LDA on PBEsol geometries run on Ru (P6_3/mmc), randomly distributed substitutional Cu on Ru sites, defect-to-lattice-site ratio 6.2:100 finished: density of states at the Fermi level = 0.83 states/(eV atom)